Computed values

## GeBiSbTe4 (R3m, rhombohedral), sheet, 1 layer
MACE-MPA-0 (machine-learned potential) results
remark: doubtful: it includes the strain energy of another functional's geometry
E_f: -0.17 eV atom⁻¹

## (10-11) hcp Fe surface, 9.3 Å film
MEAM (force field) results
surface energy per unit area: 2.27 J/m2
measured: Fe (phase not stated): mean surface energy = 2.08 J/m² (at the melting point)

## (11-20) ScZnAlO4 surface (R3m, rhombohedral), 4.9 Å film
DFT-PBEsol results
ionization potential: 5.87 eV

## KAuO2 (P2_1/c, monoclinic)
WC results
electron band mass: 0.81 mₑ